Crystal; Space group; Method; Result
Rb2CrH5; P4/mmm; r²SCAN; mean Cr spin magnetic moment including the spin polarization it induces 3.04 μB
Ra2ZrSe4; I4/mmm; HSE; computed band gap 1.05 eV
Ba2ZnGe; P21/m; r²SCAN; "elastic constant C44 23.5 GPa; elastic constant C55 11.1 GPa; elastic constant C66 15.8 GPa; elastic constant C15 -5.9 GPa; elastic constant C25 -2.0 GPa; elastic constant C35 -0.9 GPa"
Hf2Al3Si2; C2/m; r²SCAN; "ratio of absorption cross-section to particle volume for a small sphere suspended in water at wavelengths of 400 to 700 nm 10 μm²/μm³; ratio of absorption cross-section to particle volume for a small sphere suspended in water at wavelengths of 700 to 1350 nm 4.9 μm²/μm³"